First-principles data

- amorphous InGaZnO4 of low density (4.75 g/cm³), O atom (bonded to 2 In and 1 Zn; 3.94 Å from the defect) at interstitial H (charge -1; as H on metal; nearest metals Ga at 1.7 Å, Zn at 1.7 Å, Zn at 3.4 Å, In at 3.6 Å and Zn at 3.6 Å): r²SCAN (remark: not checked against measurements; a learned potential made the glass; usually not the lowest form at this charge; without the cell's charged background, about 0.2 eV higher per unit of positive charge; with the core hole its sign may differ) initial-state O 1s core-level binding energy shift relative to the O average in the defect-free film -0.73 eV, defect-induced initial-state shift in the O 1s binding energy of the same atom -0.08 eV